Calculated properties

We ran r2SCAN with HSE06 band edges on W<sub>Zr</sub> in orthorhombic O<sub>12</sub>P<sub>2</sub>WZr<sub>2</sub> (Pbcn) (growth conditions giving the lowest defect formation energy) and found that its defect formation energy at mid-gap is 0.70 eV.
When Mn<sub>In</sub> in tetragonal AlIn<sub>2</sub>Sb<sub>3</sub> (I-4m2) (growth conditions giving the lowest defect formation energy) is calculated with r2SCAN+rVV10 with HSE06 band edges, the defect formation energy at mid-gap is 0.63 eV.
We ran r2SCAN with HSE06 band edges on Nb<sub>Ti</sub> in monoclinic O<sub>9</sub>P<sub>2</sub>Sr<sub>2</sub>Ti (Cc) (growth conditions giving the lowest defect formation energy) (remark: further charges may be stable) and found that its defect formation energy at mid-gap is -1.32 eV.
We ran r2SCAN with HSE06 band edges on Cl on O's site in RbSmO2 (R-3m) (in the growth that favours it most) (remark: further charges may be stable) and found that its defect formation energy at mid-gap is 1.18 eV.
When Sb<sub>Sn</sub> in tetragonal O<sub>4</sub>SnZn<sub>2</sub> (P4<sub>1</sub>22) (growth conditions giving the lowest defect formation energy) is calculated with r2SCAN with HSE06 band edges (remark: further charges may be stable), the defect formation energy at mid-gap is -1.13 eV.
We ran r2SCAN with HSE06 band edges on Sb<sub>Ge</sub> in monoclinic Ge<sub>2</sub>O<sub>6</sub>Zr (C2/c) (growth conditions giving the lowest defect formation energy) and found that its defect formation energy at mid-gap is 1.06 eV.
When Mn on Pt's site in 1T-PtS2 (P-3m1) (in the growth that favours it most) is calculated with r2SCAN+rVV10 with HSE06 band edges, the defect formation energy at mid-gap is 0.38 eV.
We ran r2SCAN with HSE06 band edges on Ti on Nb's site in LiNb3O8 (Cmcm) (site 4c at 0 0.26 0.25, in the growth that favours it most) and found that its defect formation energy at mid-gap is 1.05 eV.
We ran r2SCAN with HSE06 band edges on W<sub>i</sub> in orthorhombic Lu<sub>2</sub>O<sub>6</sub>W (P2<sub>1</sub>2<sub>1</sub>2<sub>1</sub>) (growth conditions giving the lowest defect formation energy) (remark: further charges may be stable; From another starting structure this defect rearranged the whole cell, so a lower form exists, its energies are upper limits, and its levels may be wrong) and found that its defect formation energy at mid-gap is 0.36 eV.
We ran r2SCAN with HSE06 band edges on Fe on Ge's site in BaGe4O9 (P321) (site 1a at 0 0 0, in the growth that favours it most) (remark: further charges may be stable) and found that its defect formation energy at mid-gap is 0.85 eV.
We ran r2SCAN with HSE06 band edges on F<sub>O</sub> in monoclinic Ba<sub>2</sub>GeO<sub>4</sub> (P2<sub>1</sub>/c) (lattice site 4e (0.3, 0.51, 0.07), growth environment where the defect forms most readily) and found that its defect formation energy at mid-gap is 0.67 eV.
When Te on S's site in Ba6Te3SeS2 (C2/m) (in the growth that favours it most) is calculated with r2SCAN+rVV10 with HSE06 band edges, the defect formation energy at mid-gap is 0.07 eV.
When Mg<sub>Cu</sub> in monoclinic CuNbO<sub>3</sub> (P2<sub>1</sub>/c) (growth conditions giving the lowest defect formation energy) is calculated with r2SCAN with HSE06 band edges (remark: further charges may be stable), the defect formation energy at mid-gap is 0.51 eV.
When Te on Ti's site in CaTiTeO6 (P312) (in the growth that favours it most) is calculated with r2SCAN with HSE06 band edges (remark: further charges may be stable), the defect formation energy at mid-gap is -0.19 eV.
We ran r2SCAN with HSE06 band edges on Ti<sub>i</sub> in orthorhombic O<sub>3</sub>SrTi (Imma) (growth conditions giving the lowest defect formation energy) (remark: further charges may be stable; By its imaginary polar vibration the perfect crystal would distort at 0 K, and these numbers are for the undistorted form) and found that its defect formation energy at mid-gap is -2.00 eV.
When S<sub>N</sub> in monoclinic Hf<sub>3</sub>N<sub>2</sub>O<sub>3</sub> (Cm) (Wyckoff position 2a at (0.82, 0, 0.06), chemical potentials most favourable to the defect) is calculated with r2SCAN with HSE06 band edges, the defect formation energy at mid-gap is 1.15 eV.
When Va<sub>O</sub> in triclinic Nb<sub>2</sub>O<sub>5</sub> (P1) (Wyckoff position 1a at (0.86, 0.31, 0.41), chemical potentials most favourable to the defect) is calculated with r2SCAN with HSE06 band edges (remark: further charges may be stable), the defect formation energy at mid-gap is -0.35 eV.
When Nb<sub>Mo</sub> in monoclinic Mo<sub>2</sub>O<sub>8</sub>Zr (C2/m) (growth conditions giving the lowest defect formation energy) is calculated with r2SCAN+rVV10 with HSE06 band edges, the defect formation energy at mid-gap is 1.56 eV.
We ran r2SCAN with HSE06 band edges on Sb<sub>Sn</sub> in dolomite-type B<sub>2</sub>MgO<sub>6</sub>Sn (growth conditions giving the lowest defect formation energy) and found that its defect formation energy at mid-gap is -0.01 eV.
We ran r2SCAN with HSE06 band edges on Fe<sub>Sn</sub> in cubic Ba<sub>2</sub>O<sub>6</sub>SnTi (Fm-3m) (growth conditions giving the lowest defect formation energy) (remark: further charges may be stable) and found that its defect formation energy at mid-gap is 0.05 eV.
We ran r2SCAN with HSE06 band edges on Na<sub>Ba</sub> in witherite (BaCO<sub>3</sub>) (growth conditions giving the lowest defect formation energy) (remark: further charges may be stable) and found that its defect formation energy at mid-gap is -0.25 eV.
When N on O's site in SnHPO4 (P21/c) (site 4e at 0.49 0.08 0.77, in equilibrium with the phases into which the crystal would decompose) is calculated with r2SCAN+rVV10 with HSE06 band edges (remark: further charges may be stable), the defect formation energy at mid-gap is 1.02 eV.
When a vanadium-on-Zn antisite defect in monoclinic O<sub>9</sub>V<sub>2</sub>Zn<sub>4</sub> (P2<sub>1</sub>) (Wyckoff position 2a at (0.28, 0.7, 0.39), chemical potentials most favourable to the defect) is calculated with r2SCAN with HSE06 band edges, the defect formation energy at mid-gap is -0.39 eV.
We ran r2SCAN with HSE06 band edges on Va<sub>W</sub> in hexagonal BO<sub>9</sub>Tb<sub>3</sub>W (P6<sub>3</sub>) (growth conditions giving the lowest defect formation energy) (remark: further charges may be stable) and found that its defect formation energy at mid-gap is 6.47 eV.
When Mg on In's site in orthorhombic LaInO3 (Pnma) (in the growth that favours it most) is calculated with r2SCAN with HSE06 band edges, the defect formation energy at mid-gap is 0.10 eV.
We ran r2SCAN with HSE06 band edges on Mg<sub>In</sub> in monoclinic ordered In<sub>0.25</sub>Ga<sub>0.75</sub>N (Cm) (in equilibrium with the host's decomposition products) and found that its defect formation energy at mid-gap is 0.60 eV.
When interstitial Nb in BaNb2O6 (Pbam) (in the growth that favours it most) is calculated with r2SCAN with HSE06 band edges (remark: further charges may be stable), the defect formation energy at mid-gap is -3.76 eV.
We ran r2SCAN with HSE06 band edges on Ba on La's site in BaLa2PtO5 (P4/mbm) (in the growth that favours it most) (remark: further charges may be stable) and found that its defect formation energy at mid-gap is -0.65 eV.
We ran r2SCAN with HSE06 band edges on Al on Ti's site in Ca3Ti2O7 (Cmc21) (in the growth that favours it most) and found that its defect formation energy at mid-gap is 0.21 eV.
We ran r2SCAN with HSE06 band edges on Al on Ti's site in Ca2Ti3O8 (C2/m) (site 2a at 0 0 0, in the growth that favours it most) (remark: further charges may be stable) and found that its defect formation energy at mid-gap is 0.79 eV.
We ran r2SCAN with HSE06 band edges on O<sub>N</sub> in beta-Al<sub>2</sub>Ca<sub>3</sub>N<sub>4</sub> (8f site at (0.16, 0.07, 0.58), most favorable growth conditions for the defect) and found that its defect formation energy at mid-gap is 0.67 eV.
When Ho<sub>Mg</sub> in rhombohedral Mg<sub>3</sub>O<sub>6</sub>Te (R3) (Wyckoff position 3a at (0, 0, 0.49), chemical potentials most favourable to the defect) is calculated with r2SCAN with HSE06 band edges (remark: further charges may be stable), the defect formation energy at mid-gap is 0.31 eV.